1. Nb2CoPt (space group P4/mmm), neutral Co vacancy, 32-atom cell: r2SCAN meta-GGA density of states within about 0.4 eV of the Fermi energy 0.826 states/eV per atom, spin polarisation in the vicinity of the Fermi level -10.88 %, net spin magnetization integrated over the cell 6.896 μ_B, largest on-site spin moment 1.559 μ_B
2. Ba2SO5 (space group C2, monoclinic): DFT-LDA electron effective mass 1.21 m₀
3. Sb2AsTe2 (space group C2/m, monoclinic): r2SCAN+D3(BJ) formation enthalpy -0.1 eV/atom
4. Zr3CAs(110) surface (space group Cmcm, orthorhombic), film thickness 6.6 Å: HSE06 hybrid DFT density of states within about 0.2 eV of the Fermi energy 0.463 states/eV per atom
5. Al2CuRh3 (space group P4/mmm, tetragonal), tin atom occupying an aluminum lattice site, 1/8 substitution: DFT (PBEsol) density of states within about 0.4 eV of the Fermi energy 0.533 states/eV per atom
6. La2AgSi3 (space group P-6m2): DFT (PBEsol) density of states within about 0.4 eV of the Fermi energy 0.575 states/eV per atom
7. SnGe9 (space group Cm), In substituting for Ge (site 4 of 5), 1 in 27: GAM (remark: doubtful: it includes the strain energy of another functional's geometry) substitutional energy 0.9 eV
8. CaBa2SeO6 (space group Fm-3m, cubic): DFT-LDA (remark: doubtful: it includes the strain energy of another functional's geometry) formation enthalpy -2.6 eV/atom